First-principles data

| Formula | Space group | System | Method | Result |
|---|---|---|---|---|
| hexagonal Ge1 Ni1 Si1 Y6 | No. 174 | - | optB86b-vdW | density of states within about 0.4 eV of the Fermi level 1.260 states/eV per atom |
| orthorhombic Ga3 N1 P1 Sb1 | No. 44 | (1 0 0) surface plane, 3.7 Å film | r2SCAN+D3(BJ)-ATM | surface energy 0.6 J/m² |